First-principles data

Q: What does PW91 give for a (10-10) slab of MnZnTe2 (roughly 11 angstroms thick)?
A: The calculated electronic band gap is 0.0 eV.

Q: What does PET-OMat-S (machine-learned potential) give for Mg3Cd3Te5Se (space group No. 8)?
A: The V/N is 34 Å^3/atom.

Q: What does r²SCAN give for rock-salt rubidium bromide (110) (9.7-Å-thick slab)?
A: The EA is 1.2 eV.

Task: estimate the GGA-PBE result for a neutral C monovacancy in SiC (silicon carbide) (space group No. 119) ((001) biaxial strain ε = +1%, 32-atom cell, Si-rich limit).
Answer: E_f 4.1 eV

Q: What does MACE-MPA-0 (machine-learned potential) give for ZnSiN2 (space group R3m)?
A: The enthalpy of formation is -0.5 eV atom⁻¹.

Q: What does SevenNet-0+D3(BJ) (machine-learned potential) give for a neutral O interstitial in wurtzite MgTe (space group P63mc) (36-atom cell, Mg-rich)?
A: The E_f is -1.2 eV.

Q: What does PBE0@PBE give for InGa3P4 (space group R3m)?
A: The calculated width of the largest electronic gap close to EF is 2.588 eV and the calculated HOMO-LUMO energy gap ΔEHL is 2.588 eV.

Task: estimate the GGA-PBEsol result for Co2PdNi4 (space group No. 12).
Answer: electronic DOS in a window of about ±0.4 eV centered on the Fermi energy 1.352 states/eV per atom, spin polarization near EF -69.06 % and maximum local spin moment 1.843 μB

Task: estimate the HSE06@PBE result for CsAuSe (space group No. 63).
Answer: calculated width of the largest electronic gap close to EF 2.594 eV and calculated HOMO-LUMO energy gap ΔEHL 2.594 eV

Experiment gives AlAs (zincblende, F-43m) a formation enthalpy of -116.3 kJ/mol (300 K).
Q: What does LAK give for wurtzite AlAs (space group P63mc) (remark: doubtful: it includes the strain energy of another functional's geometry)?
A: The enthalpy of formation is -0.6 eV atom⁻¹.

Q: What does GGA-PBE give for a P atom occupying a S lattice site in Pb3S2Se (space group No. 139) (on 1 of 10 sublattice sites)?
A: The substitution energy is 1.8 eV.

Task: estimate the GGA-PBE result for NiCuAl3 (11-20) (space group No. 156) (8.2-Å-thick slab).
Answer: electronic DOS in a window of about ±0.2 eV centered on the Fermi energy 0.334 states/eV per atom

Task: estimate the rSCAN result for MgCdO2 (space group P4/mmm).
Answer: Debye temperature from elastic wave velocities 522.0 K

Task: estimate the PET-MAD-S 1.6+D3(BJ) (machine-learned potential) result for Mg2CdHg3Te6 (space group No. 5).
Answer: vt (polycrystal) 1.300 km/s and Debye temperature from elastic wave velocities 134.7 K

Task: estimate the GGA-PBEsol result for RhSn (001) (space group No. 198) (10.2-Å-thick slab).
Answer: electron work function 4.5 eV

Task: estimate the GGA-PBE result for the (001) surface plane of In (indium) (space group No. 139) (18.3-Å-thick slab).
Answer: average nearest-neighbor distance ⟨dNN⟩ 3.363 Å, separation of the film's two opposite outermost atomic planes 16.22 Å and shortest interatomic contact 3.355 Å